Simulation summary

Task: estimate the rVV10 result for Sn<sub>2</sub>GeZnSe<sub>4</sub> (Pm, #6).
Answer: shear modulus (Hill average) 12.24 GPa, Young's modulus (Hill average) 31.44 GPa and Poisson's ratio (Hill average) 0.284

Q: What does PET-MAD-S 1.6 (machine-learned potential) give for Zr2V2C3N (R-3m)?
A: The shear modulus (Hill average) is 173.8 GPa, the Young's modulus (Hill average) is 419.1 GPa, the elastic constant C11 is 451.8 GPa, the elastic constant C12 is 135.9 GPa, the elastic constant C13 is 117.8 GPa and the elastic constant C33 is 491.1 GPa.

Q: What does SevenNet-l3i5 (machine-learned potential) give for ScB<sub>4</sub>N<sub>5</sub> (I-4, #82)?
A: The shear modulus (Hill average) is 131.9 GPa, the Young's modulus (Hill average) is 338.8 GPa, the elastic constant C11 is 419.8 GPa, the elastic constant C12 is 167.1 GPa, the elastic constant C13 is 184.1 GPa and the elastic constant C33 is 454.4 GPa.

Task: estimate the SevenNet-l3i5 (machine-learned potential) result for RbKNaAs (P6<sub>3</sub>mc, #186).
Answer: shear modulus (Hill average) 7.80 GPa, Young's modulus (Hill average) 19.76 GPa, elastic constant C11 27.43 GPa, elastic constant C12 12.09 GPa, elastic constant C13 8.79 GPa and elastic constant C33 17.26 GPa

Q: What does EAM (force field) give for CoCu<sub>2</sub>Al<sub>4</sub> (R-3m, #166) (remark: doubtful: it relaxed to a cell whose proportions differ from the given one's by over 8%)?
A: The shear modulus (Hill average) is 35.61 GPa, the Young's modulus (Hill average) is 95.10 GPa, the elastic constant C11 is 151.7 GPa, the elastic constant C12 is 71.69 GPa, the elastic constant C13 is 63.92 GPa and the elastic constant C33 is 164.8 GPa.

Q: What does r2SCAN meta-GGA give for Cs<sub>2</sub>NaBi (P6<sub>3</sub>/mmc, #194)?
A: The shear modulus (Hill average) is 6.57 GPa, the Young's modulus (Hill average) is 16.34 GPa, the elastic constant C11 is 21.38 GPa, the elastic constant C12 is 7.48 GPa and the elastic constant C13 is 6.20 GPa.

Task: estimate the SevenNet-0 (machine-learned potential) result for Fe<sub>3</sub>CoNi<sub>2</sub> (C2/m, #12).
Answer: shear modulus (Hill average) 48.75 GPa, Young's modulus (Hill average) 130.8 GPa, Poisson's ratio (Hill average) 0.342, longitudinal speed of sound in a polycrystal 4.913 km/s, transverse speed of sound in a polycrystal 2.409 km/s and elastic Debye temperature 358.6 K

Q: What does MACE-MPA-0 (machine-learned potential) give for Pb<sub>3</sub>MgTeSSe<sub>2</sub> (C2/m, #12)?
A: The shear modulus (Hill average) is 9.83 GPa, the Young's modulus (Hill average) is 27.35 GPa, the Poisson's ratio (Hill average) is 0.391, the longitudinal speed of sound in a polycrystal is 2.800 km/s, the transverse speed of sound in a polycrystal is 1.186 km/s and the elastic Debye temperature is 130.5 K.